According to harmonic transition-state theory on RPBE//rev-vdW-DF2, CHC* → CH* + C* on Si-terminated CoSi$_2$(111) (remark: the surface itself rearranges) has a lg(k$_{rev}$/s⁻¹) at 300 °C, site-normalised, unit coverages of 11.6.

At the r2SCAN level, the inclusion of four hexagonally stacked layers on (111) in BAs (F-43m) (both faces together) (remark: not checked against measurements) shows a fault energy per unit area of 139 mJ/m² and an unrelaxed fault energy of 156 mJ/m².

According to r2SCAN ΔSCF on r2SCAN+rVV10 geometries, an F atom (bonded to 2 Zr of the surface) of reacted NF3 (split into NO (with O from the slab, with no bond to the surface) and 3 × F (on Zr)) on bare monoclinic-phase ZrO$_2$ ($\bar{1}$11) substrate (surface coverage 0.75 nm⁻²) (remark: its lab check passed, but had no case like this; other products may be lower) has a F 1s binding energy (referenced to the vacuum level of the adsorbate-free surface, calibrated to one measured line) of 690.09 eV.

According to r2SCAN, an O atom (bonded to 2 In and 1 Ga; 2.89 Å from the defect) at interstitial H (charge -1; as a hydroxyl; nearest metals Zn at 2.5 Å, Ga at 2.6 Å, Zn at 2.6 Å, Ga at 2.8 Å and In at 2.8 Å) in InGaZnO$_4$ quenched into the amorphous state at 270 K ps⁻¹ (remark: not checked against measurements; a learned potential made the glass; it may ionize in a larger cell; metals trap two of the electrons, and in HSE06 such forms are almost never as stable as charge +1; without the cell's charged background, about 0.2 eV higher per unit of positive charge; with the core hole its sign may differ) has an initial-state contribution to the O 1s binding energy shift from the average over O atoms in the defect-free film of -0.20 eV and an initial-state ΔBE(O 1s) vs. the same atom without the defect of 0.00 eV.

According to RPBE//r2SCAN+rVV10, the reaction Zn* + 2 F* + HNMe2(g) → Zn vacancy + ZnF(NMe2)(g) + HF(g) at a top Zn atom (originally bonded to 5 F) on ZnF2(110) (1.65 nm² cell) (remark: r2SCAN+rVV10 missed its lab check on which materials etch) has an overall energy of reaction per atom etched of 2.44 eV.

At the r2SCAN+rVV10 level, the reaction Ta(NMe2)5 → Ta(NMe2)4* + NMe2* (Ta(NMe2)5 = pentakis(dimethylamido)tantalum) at a full inhibitor layer of bis(dimethylamino)dimethylsilane (bound by SiMe2(NMe2)2 → SiC6H17N2* + ½ H2; 1.9 per nm²) on bare Ru(0001) (1.57 nm² cell) (remark: not checked against measurements; an unconfirmed saddle; the inhibitors move aside, over an unknown barrier) shows a transition-state energy relative to the separated reactants of 1.81 eV, an activation energy from the adsorbed state of 2.53 eV and a change in transition-state energy on inhibition, inhibited minus uninhibited, most favourable site on each surface of 4.13 eV.

According to PBEsol, the surface step with line direction [1$\bar{1}$1] on the (110) plane of cubic W (Im$\bar{3}$m) (not reconstructed, height of one monolayer) (remark: not checked against measurements; not resolved from the numerical error) has a step-step interaction coefficient A (energy per unit length A/w², terrace width w) of 29 meV Å.

According to PBEsol + Boltzmann transport with a constant mean free path, monoclinic Rh$_2$Al$_9$ intermetallic (P2$_1$/c) (crystal structure from r²SCAN, cell edges a, b, c in order of increasing length) (remark: the same calculation in r2SCAN missed its lab check) has a n$_H$(295 K) from the magnitude of the mean Hall coefficient of 1.30 ×10²² cm⁻³ and a 295 K Hall mobility per nm of MFP of 1.90 cm2/V·s.